DFT results

α-cristobalite SiO2(101) with 4.9 NH2 per nm², etch step (*O)2SiF2 + HCl(g) → (*O)SiClF2 + *OH (HCl breaking the Si-O back bond; once the site has reacted with 1 HF), 1.63 nm² cell by RPBE//r2SCAN+rVV10 (remark: not checked against measurements; a proton is already shared or passed in the adsorbed state; the surface is metastable, as it has a lower form) → pre-reaction adsorption energy (negative = favorable) -0.29 eV
β-Si3N4(0001) with 6.0 NH2 and 6.0 NH per nm², reaction Ga-N-H* + TaCl5 → Ga-N-TaCl4* + HCl (next cycle's ligand exchange; following N-H* + GaMe3 → N-GaMe2* + CH4 and then N-GaMe2* + NH3 → N-GaMe(NH2)* + CH4 and then N-GaMe(NH2)* + NH3 → N-Ga(NH2)2* + CH4; the grafted Ga is bonded to one N and one NH2 of the surface), 1.50 nm² cell by r2SCAN+rVV10 (remark: not checked against measurements) → adsorption energy prior to reaction (negative values indicate binding) -2.16 eV, energy of the separated products relative to the separated reactants -1.21 eV, reaction energy at the best site found, after byproduct desorption and relative to the separated reactants -1.42 eV, energy of the adsorbed products relative to the separated reactants, prior to desorption -1.69 eV, desorption energy of the gaseous byproduct 0.48 eV